Task: estimate the r2SCAN+rVV10 result for aluminum zirconium silicon oxide glass (Al₀.₇Zr₀.₂₄Si₀.₀₆O₁.₆₅) (remark: a learned potential made the glass).
Answer: isochoric specific heat capacity from harmonic phonons at 100 K 0.202 J/(g K), isochoric specific heat capacity from harmonic phonons at 150 K 0.343 J/(g K), isochoric specific heat capacity from harmonic phonons at 200 K 0.465 J/(g K), isochoric specific heat capacity from harmonic phonons at 250 K 0.564 J/(g K), isochoric specific heat capacity from harmonic phonons at 300 K 0.641 J/(g K) and isochoric specific heat capacity from harmonic phonons at 400 K 0.745 J/(g K)

Q: What does r2SCAN+rVV10 give for HZO glass (Hf:Zr = 88:12) (remark: a learned potential made the glass)?
A: The mean Z*_Hf is 5.02 e, the mean Z*_O is -2.52 e and the mean Z*_Zr is 5.22 e.